{"compound": "Si-terminated IrSi(011) with one Ir atom 0.8 Å below the surface replaced by O", "system": "axes b < a < c, O relaxes off the site", "method": "BEEF-vdW on rescaled rev-vdW-DF2 geometries", "remark": "the same calculation in rev-vdW-DF2 missed its lab check on pure metals", "E_f(O_Ir) referenced to H2O(g) − H2(g) and solid Ir [eV]": 0.96, "seg. energy (ref. like site at depth 3.5 Å, negative favors this site) [eV]": -1.14}